Simulation summary

Calculations on the indium aluminum oxide InAlO3 (space group No. 161) with GGA-PBE yield a bulk modulus of 167 GPa.
Calculations on B2AsN (space group No. 115) with GGA-PBE yield a bulk modulus of 194 GPa.